compound & space group & system & functional & remark & result \\
\hline
Sn2GeSiO8 & I-4 & - & rigid-ion Morse (force field) & - & elastic stiffness constant C$_{11}$ 297.2 GPa; elastic stiffness constant C$_{12}$ 320.6 GPa; elastic stiffness constant C$_{13}$ 83.31 GPa; elastic stiffness constant C$_{33}$ 161.2 GPa; elastic stiffness constant C$_{44}$ 30.87 GPa \\
RbK4CuAs2 & R-3m, rhombohedral & at the lattice parameters of RbK4CuSb2 & DFT-HSE06 & doubtful: the differences between the cells may be largely numerical noise or rounding & elastic stiffness constant C$_{11}$ 15.57 GPa; elastic stiffness constant C$_{12}$ 4.62 GPa; elastic stiffness constant C$_{13}$ 2.59 GPa \\
CaO$_6$SrZr$_2$ & P4/mmm & - & MACE-MPA-0 (machine-learned potential) & - & elastic stiffness constant C$_{11}$ 319.0 GPa; elastic stiffness constant C$_{12}$ 80.90 GPa; elastic stiffness constant C$_{13}$ 77.76 GPa; elastic stiffness constant C$_{33}$ 321.9 GPa; elastic stiffness constant C$_{44}$ -5.78 GPa \\
Hf$_4$In$_5$Zn & P4/mmm & - & MACE-MPA-0 (machine-learned potential) & doubtful: the cell is unstable against strain in DFT & elastic stiffness constant C$_{11}$ 150.3 GPa; elastic stiffness constant C$_{12}$ 53.89 GPa; elastic stiffness constant C$_{13}$ 71.64 GPa; elastic stiffness constant C$_{33}$ 112.1 GPa; elastic stiffness constant C$_{44}$ -97.93 GPa \\
CdTa$_2$ & I4/mmm & - & DFT-PBEsol & doubtful: differences from other cells or methods may come from unequal k-meshes, smearings or other settings & elastic stiffness constant C$_{11}$ 185.7 GPa; elastic stiffness constant C$_{12}$ 195.0 GPa; elastic stiffness constant C$_{13}$ 116.7 GPa; elastic stiffness constant C$_{33}$ 181.8 GPa; elastic stiffness constant C$_{44}$ 92.15 GPa \\
SnZn$_6$ & R-3m & - & PET-OMat-S (machine-learned potential) & - & elastic stiffness constant C$_{11}$ 78.03 GPa; elastic stiffness constant C$_{12}$ 47.64 GPa; elastic stiffness constant C$_{13}$ 43.84 GPa; elastic stiffness constant C$_{33}$ 75.29 GPa; elastic stiffness constant C$_{44}$ -4.09 GPa \\
CuV & Pm-3m & - & DFT (LDA) & doubtful: the cell is unstable against strain in DFT & elastic stiffness constant C$_{11}$ 158.2 GPa; elastic stiffness constant C$_{12}$ 226.7 GPa; elastic stiffness constant C$_{44}$ 93.11 GPa \\
Au$_2$CuSb & Pmmm & - & SevenNet-l3i5 (machine-learned potential) & - & elastic stiffness constant C$_{11}$ 109.5 GPa; elastic stiffness constant C$_{12}$ 102.0 GPa; elastic stiffness constant C$_{13}$ 53.70 GPa; elastic stiffness constant C$_{33}$ 156.0 GPa; elastic stiffness constant C$_{44}$ 0.03 GPa \\
PbSe$_3$Sn & P4/mbm & - & MACE-MPA-0 (machine-learned potential) & - & elastic stiffness constant C$_{11}$ 43.04 GPa; elastic stiffness constant C$_{12}$ 62.14 GPa; elastic stiffness constant C$_{13}$ 26.37 GPa; elastic stiffness constant C$_{33}$ 82.46 GPa; elastic stiffness constant C$_{44}$ 16.88 GPa \\
AlNaSe$_2$ & I-42d & - & PET-OMat-S+D3(BJ) (machine-learned potential) & doubtful: it relaxed to a cell whose proportions differ from the given one's by over 8% & elastic stiffness constant C$_{11}$ 71.93 GPa; elastic stiffness constant C$_{12}$ 25.83 GPa; elastic stiffness constant C$_{13}$ 26.28 GPa; elastic stiffness constant C$_{33}$ 23.35 GPa; elastic stiffness constant C$_{44}$ 18.24 GPa \\
Ru$_4$Ta$_5$W & P4/mmm & - & HSEsol & doubtful: the cell is unstable against strain in DFT & elastic stiffness constant C$_{11}$ 265.0 GPa; elastic stiffness constant C$_{12}$ 377.2 GPa; elastic stiffness constant C$_{13}$ 217.0 GPa; elastic stiffness constant C$_{33}$ 439.9 GPa; elastic stiffness constant C$_{44}$ 103.8 GPa \\
MoSSc$_2$ & R-3m & - & SevenNet-l3i5 (machine-learned potential) & doubtful: the cell is unstable against strain in DFT & elastic stiffness constant C$_{11}$ 112.6 GPa; elastic stiffness constant C$_{12}$ 59.50 GPa; elastic stiffness constant C$_{13}$ 54.27 GPa; elastic stiffness constant C$_{33}$ 180.7 GPa; elastic stiffness constant C$_{44}$ -32.99 GPa \\
PbSn$_8$ & I4/mmm & - & SevenNet-l3i5 (machine-learned potential) & - & elastic stiffness constant C$_{11}$ 47.88 GPa; elastic stiffness constant C$_{12}$ 43.33 GPa; elastic stiffness constant C$_{13}$ 45.47 GPa; elastic stiffness constant C$_{33}$ 49.21 GPa; elastic stiffness constant C$_{44}$ 3.73 GPa \\
YV2O6 & P-31m & - & PET-OMat-S (machine-learned potential) & - & elastic stiffness constant C$_{11}$ 228.3 GPa; elastic stiffness constant C$_{12}$ 190.8 GPa; elastic stiffness constant C$_{13}$ 103.5 GPa; elastic stiffness constant C$_{33}$ 188.8 GPa; elastic stiffness constant C$_{44}$ 56.46 GPa \\
CSe & P2$_1$3 & - & rev-vdW-DF2 & - & elastic stiffness constant C$_{11}$ -0.03 GPa; elastic stiffness constant C$_{12}$ 3.60 GPa; elastic stiffness constant C$_{44}$ 4.03 GPa \\
Nb & Fm-3m & - & CHGNet 0.3.0 (machine-learned potential) & doubtful: the cell is unstable against strain in DFT & elastic stiffness constant C$_{11}$ 135.6 GPa; elastic stiffness constant C$_{12}$ 149.1 GPa; elastic stiffness constant C$_{44}$ 27.88 GPa \\
K3MoTe4 & I-43m & - & MACE-MPA-0 (machine-learned potential) & - & elastic stiffness constant C$_{11}$ 23.11 GPa; elastic stiffness constant C$_{12}$ 4.62 GPa; elastic stiffness constant C$_{44}$ -0.25 GPa \\
CdPbSe$_2$ & P3m1 & - & MACE-MPA-0 (machine-learned potential) & - & elastic stiffness constant C$_{11}$ 37.91 GPa; elastic stiffness constant C$_{12}$ 23.35 GPa; elastic stiffness constant C$_{13}$ 24.42 GPa; elastic stiffness constant C$_{33}$ 50.52 GPa; elastic stiffness constant C$_{44}$ -6.43 GPa \\
Al$_6$K & Pm-3m & - & PET-OMAD-S (machine-learned potential) & - & elastic stiffness constant C$_{11}$ 86.48 GPa; elastic stiffness constant C$_{12}$ 9.49 GPa; elastic stiffness constant C$_{44}$ -2.36 GPa \\
Ni$_2$Ru$_3$Si$_5$ & R-3m & - & PET-OMat-S (machine-learned potential) & - & elastic stiffness constant C$_{11}$ 262.3 GPa; elastic stiffness constant C$_{12}$ 193.1 GPa; elastic stiffness constant C$_{13}$ 174.5 GPa; elastic stiffness constant C$_{33}$ 278.1 GPa; elastic stiffness constant C$_{44}$ -5.02 GPa \\
CoCu$_2$Nb & P4/mmm & - & DFT-PBEsol & doubtful: the cell is unstable against strain in DFT & elastic stiffness constant C$_{11}$ 224.5 GPa; elastic stiffness constant C$_{12}$ 263.1 GPa; elastic stiffness constant C$_{13}$ 132.4 GPa; elastic stiffness constant C$_{33}$ 264.2 GPa; elastic stiffness constant C$_{44}$ 39.47 GPa \\
K$_4$O$_5$W & I4 & - & SevenNet-l3i5 (machine-learned potential) & - & elastic stiffness constant C$_{11}$ 29.47 GPa; elastic stiffness constant C$_{12}$ 27.44 GPa; elastic stiffness constant C$_{13}$ 21.92 GPa; elastic stiffness constant C$_{33}$ 37.11 GPa; elastic stiffness constant C$_{44}$ 19.48 GPa \\
PtRh$_2$Sc$_3$ & P4/mmm & - & DFT-HSE06 & - & elastic stiffness constant C$_{11}$ 119.6 GPa; elastic stiffness constant C$_{12}$ 209.5 GPa; elastic stiffness constant C$_{13}$ 132.6 GPa; elastic stiffness constant C$_{33}$ 168.8 GPa; elastic stiffness constant C$_{44}$ 56.04 GPa \\
AuMgRuTa & F-43m & - & MACE-MPA-0 (machine-learned potential) & doubtful: the cell is unstable against strain in DFT & elastic stiffness constant C$_{11}$ 141.5 GPa; elastic stiffness constant C$_{12}$ 165.8 GPa; elastic stiffness constant C$_{44}$ 52.26 GPa \\
CClN & P4/nmm & - & rVV10 & - & elastic stiffness constant C$_{11}$ 8.67 GPa; elastic stiffness constant C$_{12}$ 10.70 GPa; elastic stiffness constant C$_{13}$ 3.34 GPa; elastic stiffness constant C$_{33}$ 65.57 GPa; elastic stiffness constant C$_{44}$ 4.28 GPa \\
Ta3Al & P4/mmm & on the lattice of V3Al & MACE-MPA-0 (machine-learned potential) & - & elastic stiffness constant C$_{11}$ 382.9 GPa; elastic stiffness constant C$_{12}$ 390.8 GPa; elastic stiffness constant C$_{13}$ 365.5 GPa; elastic stiffness constant C$_{33}$ 578.1 GPa; elastic stiffness constant C$_{44}$ 142.6 GPa \\
Pb$_3$Se$_2$Te$_2$Zn & R-3m & - & SevenNet-0 (machine-learned potential) & - & elastic stiffness constant C$_{11}$ 26.66 GPa; elastic stiffness constant C$_{12}$ 69.59 GPa; elastic stiffness constant C$_{13}$ 37.11 GPa; elastic stiffness constant C$_{33}$ 71.08 GPa; elastic stiffness constant C$_{44}$ 20.11 GPa \\
CdIrNiGa & F-43m & - & PET-OMat-S (machine-learned potential) & - & elastic stiffness constant C$_{11}$ 139.2 GPa; elastic stiffness constant C$_{12}$ 165.6 GPa; elastic stiffness constant C$_{44}$ 24.56 GPa \\
HgPbSe$_2$ & I-42d & - & DFT-PBEsol & doubtful: the cell is unstable against strain in DFT & elastic stiffness constant C$_{11}$ 47.88 GPa; elastic stiffness constant C$_{12}$ 40.50 GPa; elastic stiffness constant C$_{13}$ 38.98 GPa; elastic stiffness constant C$_{33}$ 40.85 GPa; elastic stiffness constant C$_{44}$ -2.10 GPa \\
BaO$_6$Ti$_2$Zr & P4/mmm & - & SevenNet-0 (machine-learned potential) & - & elastic stiffness constant C$_{11}$ 257.3 GPa; elastic stiffness constant C$_{12}$ 131.8 GPa; elastic stiffness constant C$_{13}$ 105.9 GPa; elastic stiffness constant C$_{33}$ 325.3 GPa; elastic stiffness constant C$_{44}$ -11.22 GPa \\
InMo$_6$Si & P4/mmm & constrained to the Mo$_6$AlSi lattice & PET-OMAD-S (machine-learned potential) & - & elastic stiffness constant C$_{11}$ 275.2 GPa; elastic stiffness constant C$_{12}$ 281.6 GPa; elastic stiffness constant C$_{13}$ 249.4 GPa; elastic stiffness constant C$_{33}$ 288.8 GPa; elastic stiffness constant C$_{44}$ 89.04 GPa \\
PSiV & P4/nmm & - & SevenNet-l3i5 (machine-learned potential) & - & elastic stiffness constant C$_{11}$ 218.7 GPa; elastic stiffness constant C$_{12}$ 166.5 GPa; elastic stiffness constant C$_{13}$ 119.9 GPa; elastic stiffness constant C$_{33}$ 342.8 GPa; elastic stiffness constant C$_{44}$ -77.78 GPa \\